First-principles data

Within RPBE//r²SCAN+rVV10, a neutral In atom on Ge's site in H-covered Ge(001)-2×1 (1.28 nm² cell) (remark: r2SCAN+rVV10 missed its lab check) is found to have a segregation energy from the ninth to the sixth atomic layer, negative if favourable of -0.01 eV and an E$_{seg}$(L9→L1), that site's H going to ½ H$_{2}$(g), negative if favourable of -0.11 eV.